Computed values

When Mo3WS2Te6 in No. 6 is calculated with optB88-vdW, the electronic density of states near the Fermi level (within about 0.4 eV) is 0.350 states/eV per atom.